DFT results

* dissociation of adsorbed Mo(C6H6)2 to adsorbed Mo(C6H6) and C6H6 on the Mo(110) surface with CO preadsorbed at a coverage of 9.1 nm⁻², cell cross-section 1.75 nm^2: harmonic transition-state theory on rev-vdW-DF2 (remark: this method missed its lab check on clean surfaces' barriers; the barrier may be too high, as the path starts above the reactants' lowest state; the path may rise further; any barrier to entering the layer is left out; only an estimate, as no saddle converged; may be too fast, as any rise to the separated fragments isn't counted) decadic logarithm of the reactive sticking coefficient at 300 °C in the absence of blocking by the layer 0.0